CuAu-I ordered InGaAs2 (P-4m2), vacancy of As next to a vacancy of Ga, In and Ga in alternate (001) planes (the real alloy is mostly random), charge 0, atom: As with 1 Ga at 2.43 Å and 2 In at 2.58 to 2.59 Å, 2.2 Å from the defect; r²SCAN; As Bader charge q (ground state): -0.54 e; shift in the QTAIM atomic charge of As from its value in the defect-free crystal: 0.15 e
SiC (P63mc), As on C's site at the single Shockley stacking fault (3,1) on (0001), 4H polytype, Zhdanov numbers counted towards the Si face, charge +1; r2SCAN (VASP); QTAIM charge of As in the site adjacent to the fault plane: -1.9 e; d_min(As–Si) at the site closest to the fault plane: 2.194 Å; off-center displacement of As at the site closest to the fault plane: 0.02 Å; QTAIM charge of As at a site remote from the fault: -1.9 e; minimum As–Si distance far from the fault plane: 2.195 Å; off-center displacement of As far from the fault: 0.04 Å